1. AgLaSrSeTe2 (space group Cmcm, No. 63): PBEsol lowest zone-centre optic mode frequency (negative when imaginary) 40.37 1/cm
2. L12 TaRh3 (space group Pm-3m): PET-OMat-S (machine-learned potential) lowest zone-centre optic mode frequency (negative when imaginary) 124.3 1/cm
3. ScRbO2 (space group P63/mmc, No. 194), uniaxially strained by -2% along [1-100]: HSE06 lowest zone-centre optic mode frequency (negative when imaginary) 67.85 1/cm
4. CdNaP (space group P63/mmc, No. 194): vdW-DF lowest zone-centre optic mode frequency (negative when imaginary) -75.98 1/cm
5. HfVB2 (space group Amm2): PET-OMAD-S (machine-learned potential) lowest zone-centre optic mode frequency (negative when imaginary) 221.6 1/cm
6. PtRu2Nb (space group P4/mmm, No. 123), sheared by +1.12% between the [100] and [001] axes: PET-OMat-S (machine-learned potential) lowest zone-centre optic mode frequency (negative when imaginary) 120.9 1/cm
7. PbSWO6 (space group P3, No. 143): r2SCAN lowest zone-centre optic mode frequency (negative when imaginary) 32.03 1/cm
8. Li3MoO3F3 (space group R3), at 6 GPa: r2SCAN+D3(BJ)-ATM lowest zone-centre optic mode frequency (negative when imaginary) 188.9 1/cm, mean high-frequency relative permittivity 2.975, polarization-averaged long-wavelength refractive index 1.725, optical anisotropy Δn (n_e − n_o) -0.147
9. SnSrN2 (space group I-42d, No. 122), constrained to the CaSnN2 lattice: SOGGA lowest zone-centre optic mode frequency (negative when imaginary) 132.1 1/cm
10. lithium monouranate (space group I4/mmm, No. 139): PBEsol lowest zone-centre optic mode frequency (negative when imaginary) -223.8 1/cm, mean high-frequency relative permittivity 4.151, polarization-averaged long-wavelength refractive index 2.037, optical anisotropy Δn (n_e − n_o) -0.293
11. PtLa2Se (space group R-3m, No. 166): rev-vdW-DF2 lowest zone-centre optic mode frequency (negative when imaginary) 77.96 1/cm
12. Ru3Sb (space group P63/mmc, No. 194): PBEsol lowest zone-centre optic mode frequency (negative when imaginary) -80.41 1/cm
13. InBPAs (space group Pmm2): PET-MAD-S 1.6 (machine-learned potential) lowest zone-centre optic mode frequency (negative when imaginary) 106.9 1/cm
14. Bi2Ag3Rb2Fr (space group R-3m, No. 166): r2SCAN lowest zone-centre optic mode frequency (negative when imaginary) 25.93 1/cm, mean high-frequency relative permittivity 7.846, polarization-averaged long-wavelength refractive index 2.801
15. NiAs-type magnesium telluride (space group P63/mmc, No. 194), +1.5% isotropic strain within the (0001) plane: r2SCAN lowest zone-centre optic mode frequency (negative when imaginary) 91.19 1/cm, mean high-frequency relative permittivity 7.604, polarization-averaged long-wavelength refractive index 2.757, optical anisotropy Δn (n_e − n_o) -0.004
16. palmierite-type strontium orthovanadate, -1.2% isotropic strain within the (0001) plane: PBEsol lowest zone-centre optic mode frequency (negative when imaginary) -68.69 1/cm, mean high-frequency relative permittivity 3.954, polarization-averaged long-wavelength refractive index 1.988, optical anisotropy Δn (n_e − n_o) 0.010
17. Pt2YSi2 (space group I4/mmm, No. 139): HSE06 lowest zone-centre optic mode frequency (negative when imaginary) 57.64 1/cm
18. Ag3Al5 (space group P2/m): EAM (force field) (remark: doubtful: it relaxed to a cell whose proportions differ from the given one's by over 8%) lowest zone-centre optic mode frequency (negative when imaginary) 68.56 1/cm
19. CaGeIn4O8 (space group R3m, No. 160): r2SCAN lowest zone-centre optic mode frequency (negative when imaginary) 92.63 1/cm
20. Fe3V (space group Pm-3m, No. 221): r2SCAN (remark: doubtful) lowest zone-centre optic mode frequency (negative when imaginary) 185.8 1/cm
21. Al3GaAsSb3 (space group P3m1, No. 156): r2SCAN lowest zone-centre optic mode frequency (negative when imaginary) 44.43 1/cm
22. InZnZrHf (space group I4/mmm, No. 139), at 5 gigapascals: PBEsol lowest zone-centre optic mode frequency (negative when imaginary) 79.36 1/cm
23. Sc3La (space group Cmmm, No. 65): MACE-MPA-0 (machine-learned potential) lowest zone-centre optic mode frequency (negative when imaginary) 69.95 1/cm
24. Si2Sb2TeSe5 (space group P1, No. 1), at 2 gigapascals: rVV10 lowest zone-centre optic mode frequency (negative when imaginary) 38.60 1/cm